Computed values

We ran a dielectric-dependent hybrid + SOC on the Pb0.5Ca0.5GeO3/NaSbO3 heterojunction (substrate: LSAT(001)) (remark: this method failed a lab check: barrier for electrons) and found that its CBO (NaSbO3 − Pb0.5Ca0.5GeO3) is -0.0682 eV.

When the Zn0.5Hg0.5Se/Ga0.5625In0.4375As heterojunction (substrate: InP(110)) is calculated with HSE06 + SOC (remark: this method failed a lab check: barrier for electrons), the CBO (Ga0.5625In0.4375As − Zn0.5Hg0.5Se) is 0.250 eV.

We ran HSE06 + SOC on the Ga0.6875In0.3125As/In0.25Al0.75As0.75P0.25 heterojunction (substrate: In0.25Ga0.75As(001)) and found that its CBO (In0.25Al0.75As0.75P0.25 − Ga0.6875In0.3125As) is 0.570 eV, its VBO (Ga0.6875In0.3125As − In0.25Al0.75As0.75P0.25) is 0.500 eV, its computed band gap E_g of Ga0.6875In0.3125As is 0.809 eV and its computed band gap E_g of In0.25Al0.75As0.75P0.25 is 1.88 eV.

We ran HSE06 + SOC on the InSb0.0625As0.9375/In0.1875Al0.8125As0.6875Sb0.3125 heterojunction (substrate: GaSb(001)) and found that its CBO (In0.1875Al0.8125As0.6875Sb0.3125 − InSb0.0625As0.9375) is 1.09 eV, its VBO (InSb0.0625As0.9375 − In0.1875Al0.8125As0.6875Sb0.3125) is 0.0137 eV, its computed band gap E_g of InSb0.0625As0.9375 is 0.208 eV and its computed band gap E_g of In0.1875Al0.8125As0.6875Sb0.3125 is 1.32 eV.

When the Ga0.125In0.875As/Al0.6875Ga0.3125As0.5Sb0.5 heterojunction (substrate: InP(001)) is calculated with HSE06 + SOC, the CBO (Al0.6875Ga0.3125As0.5Sb0.5 − Ga0.125In0.875As) is 1.19 eV, the VBO (Ga0.125In0.875As − Al0.6875Ga0.3125As0.5Sb0.5) is -0.00141 eV, the computed band gap E_g of Ga0.125In0.875As is 0.369 eV and the computed band gap E_g of Al0.6875Ga0.3125As0.5Sb0.5 is 1.56 eV.

We ran HSE06 + SOC on the Ga0.6875In0.3125Sb/AlSb0.75As0.25 heterojunction (substrate: In0.125Al0.875Sb(001)) and found that its CBO (AlSb0.75As0.25 − Ga0.6875In0.3125Sb) is 0.432 eV, its VBO (Ga0.6875In0.3125Sb − AlSb0.75As0.25) is 0.488 eV, its computed band gap E_g of Ga0.6875In0.3125Sb is 0.299 eV and its computed band gap E_g of AlSb0.75As0.25 is 1.22 eV.

We ran HSE06 + SOC on Zn0.3125Cd0.6875Se/Zn0.25Mg0.75Se on Zn0.375Cd0.625Se(001) and found that its CBO (Zn0.25Mg0.75Se − Zn0.3125Cd0.6875Se) is 0.877 eV, its VBO (Zn0.3125Cd0.6875Se − Zn0.25Mg0.75Se) is 0.603 eV, its computed band gap E_g of Zn0.3125Cd0.6875Se is 1.57 eV and its computed band gap E_g of Zn0.25Mg0.75Se is 3.05 eV.

When the Ga0.875In0.125As/MgS heterojunction (substrate: GaAs(110)) is calculated with HSE06 + SOC (remark: this method failed a lab check: barrier for electrons), the CBO (MgS − Ga0.875In0.125As) is 0.697 eV.

When the GaP0.0625As0.9375/In0.25Al0.125Ga0.625As heterojunction (substrate: GaAs(001)) is calculated with HSE06 + SOC, the CBO (In0.25Al0.125Ga0.625As − GaP0.0625As0.9375) is -0.140 eV, the VBO (GaP0.0625As0.9375 − In0.25Al0.125Ga0.625As) is -0.0590 eV, the computed band gap E_g of GaP0.0625As0.9375 is 1.35 eV and the computed band gap E_g of In0.25Al0.125Ga0.625As is 1.16 eV.

We ran HSE06 + SOC on Hg0.1875Mg0.8125S/MgS0.375Se0.625 on Zn0.625Cd0.375Se(001) and found that its CBO (MgS0.375Se0.625 − Hg0.1875Mg0.8125S) is 0.692 eV, its VBO (Hg0.1875Mg0.8125S − MgS0.375Se0.625) is -0.0473 eV, its computed band gap E_g of Hg0.1875Mg0.8125S is 3.10 eV and its computed band gap E_g of MgS0.375Se0.625 is 3.74 eV.

When the β-Ga1.75In0.25O3/β-Al1.25In0.5Ga0.25O3 heterojunction (substrate: β-Al0.25Ga1.75O3(−201)) is calculated with a dielectric-dependent hybrid + SOC, the CBO (β-Al1.25In0.5Ga0.25O3 − β-Ga1.75In0.25O3) is 0.644 eV, the computed band gap E_g of β-Ga1.75In0.25O3 is 4.90 eV and the computed band gap E_g of β-Al1.25In0.5Ga0.25O3 is 5.58 eV.

When the InP0.25As0.75/InP heterojunction (substrate: InP(001)) is calculated with HSE06 + SOC, the CBO (InP − InP0.25As0.75) is 0.352 eV, the VBO (InP0.25As0.75 − InP) is 0.462 eV, the computed band gap E_g of InP0.25As0.75 is 0.570 eV and the computed band gap E_g of InP is 1.38 eV.